{"compound": "GexPt1−xO2 (x = 0.75)", "space_group": "P4_2/mnm, No. 136", "system": "random substitutional alloy", "method": "r²SCAN", "volume per atom [Å^3/atom]": 9.7}